Formula	Symmetry	Theory	Remark	E_f [eV atom⁻¹]
TaNb2Ge6	C222	HSE06	doubtful: it includes the strain energy of another functional's geometry	-0.37